Computed values

An O atom (bonded to 3 Zn; 3.32 Å from the defect) at interstitial H (charge +1; as a hydroxyl; nearest metals Zn at 2.3 Å, Ga at 2.6 Å, Ga at 2.7 Å, In at 2.9 Å and Zn at 2.9 Å) in amorphous In-Ga-Zn oxide (In:Ga:Zn = 1:1:4) was studied in r²SCAN (remark: such values missed their lab check; a learned potential made the glass), where its electric quadrupole coupling constant C_Q of the O-17 nucleus equals 3.43 MHz and its η$_Q$ equals 0.76.
Within HSE06 on r²SCAN geometries, an O atom (bonded to 2 In and 2 Zn; 3.50 Å from the defect) at an O vacancy (charge +2; the missing O was bonded to 2 In and 1 Zn; nearest metals In at 2.4 Å, Zn at 2.6 Å, In at 2.8 Å, In at 3.0 Å and In at 3.1 Å) in amorphous In-Zn-O with In:Zn = 2:1 (remark: such values missed their lab check; a learned potential made the glass) is found to have an electric quadrupole coupling constant C_Q of the O-17 nucleus of 2.32 MHz.